{"compound": "bare Ru(0001) slab", "system": "C atom (bonded to H, N and C, and to Ru of the surface; one of 2 alike) of intact adsorbed pyridine, 0.99 nm⁻² coverage", "method": "r²SCAN on r²SCAN+rVV10 geometries", "ground-state Bader charge of C [e]": 0.33, "final-state Bader charge of C, including the core-hole charge [e]": -0.80, "change in adsorbate Bader electron population from the ground state to the core-hole state (overestimates electron transfer)": 0.86}
{"compound": "Si(100)-(2×1), with one H on each dimer atom", "system": "gain peak (mostly the Si-H stretch of SiH bonded to three Si) in the infrared difference spectrum (after less before, reacting groups only, field normal to the surface, 20 cm-1 line width) of the step Si-H* + Hf(NEtMe)4 → Si-Hf(NEtMe)3* + HNEtMe, 1.2 nm² cell", "method": "r²SCAN+rVV10", "remark": "not checked against measurements; this method's intensities are noisy on Si and Ge, and weak ones by twofold or more; the product may have lower forms", "IR intensity gain per cell, expressed as a single line of equal peak height [km/mol]": 23}
{"compound": "gas-phase abstraction Si(CH3)3(N(CH3)2) + OH → Si(CH2)(CH3)2(N(CH3)2) + H2O", "method": "PW6B95-D3(BJ)//ωB97X-D3(BJ)", "molar reaction enthalpy ΔrH at T = 298 K [kJ mol⁻¹]": -66.4}
{"compound": "alpha-quartz SiO2", "system": "Ag atom occupying a Si lattice site", "method": "DFT (r2SCAN)", "net atomic charge of Ag from Bader analysis, defect charge state +2 [e]": 1.02, "net atomic charge of Ag from Bader analysis, defect charge state 0 [e]": 1.39, "net atomic charge of Ag from Bader analysis, defect charge state -1 [e]": 1.27, "net atomic charge of Ag from Bader analysis, defect charge state -2 [e]": 1.04, "net atomic charge of Ag from Bader analysis, defect charge state -3 [e]": 0.61}
{"compound": "Ga2La", "space_group": "P6/mmm", "system": "after r2SCAN structural relaxation", "method": "r²SCAN + Boltzmann transport with a constant mean free path", "remark": "this method missed its lab check; the lattice has imaginary phonons at 295 K in one or more functionals; the bands' parts of the mean Hall coefficient nearly cancel, so unequal scattering could change even its sign", "Hall carrier concentration nH at 295 K (from the magnitude of the mean RH) [×10²² cm⁻³]": 16.2, "Hall mobility per nm of mean free path at 295 K [cm² V⁻¹ s⁻¹]": 0.207}
{"compound": "amorphous Ga2O3", "system": "Ga atom (bonded to 4 O; 3.20 Å from the defect) at interstitial H (charge +1; as a hydroxyl; nearest metals Ga at 2.3 Å, Ga at 2.3 Å, Ga at 2.8 Å, Ga at 2.8 Å and Ga at 3.2 Å)", "method": "DFT (r2SCAN)", "remark": "such values missed their lab check; a learned potential made the glass", "C_Q(⁷¹Ga) [MHz]": 10.5, "electric field gradient asymmetry parameter": 0.50}
{"compound": "monoclinic ZrO2", "system": "Te atom occupying an O lattice site, charge 0, on the O site with 3 Zr at 2.05 to 2.16 Å, atom: O with 4 Zr at 2.05 to 2.28 Å, 4.4 Å from the defect", "method": "PBEsol ΔSCF on r²SCAN geometries", "remark": "such values missed their lab check", "O 1s XPS chemical shift vs. the equivalent site in the defect-free crystal [eV]": 0.36, "O 1s core-level binding energy shift relative to the average over O sites in the perfect crystal [eV]": 0.58}
{"compound": "Si atom adsorbed on the Si-terminated (0001) surface of CaSi2 (space group R-3m)", "system": "bulk-truncated surface, most stable termination", "method": "RPBE + transition-state theory with r²SCAN vibrations", "remark": "the same calculation in r2SCAN missed its lab check on pure metals' adatoms; this ideal face wouldn't be stable in equilibrium", "log10 of the surface-defect hopping diffusivity in cm²/s at 300 °C": -9.6}